Simulation summary

formula, system, functional, remark, dispersion (1 s.d.) of oxygen 1s core-level shifts among 16 sites [eV]
amorphous phase of In-Ga-Zn-O with 1:1:4 cation stoichiometry, hydroxyl's O at interstitial H (charge -1; with two electrons trapped on metals), LAK ΔSCF on r²SCAN geometries, a learned potential made the glass; most sites may ionize in a larger cell; some sites aren't minima in HSE06; some sites include a lasting rearrangement of the glass; most sites are probably less stable than at charge +1, 0.59